Calculated properties

According to r2SCAN+rVV10, GaHgLiS8Se2Zn7 [P2_1, no. 4] has a magnetic moment per atom of 0.00 μB per atom. According to r2SCAN, YZnGaGe [P-3m1] has a magnetic moment per atom of 0.00 μB per atom. According to r2SCAN, GeKNaO5Ti [P1, no. 1] has a magnetic moment per atom of 0.00 μB per atom. According to optB88-vdW, SeSn2Te [Pmc2_1, no. 26] has a magnetic moment per atom of 0.00 μB per atom.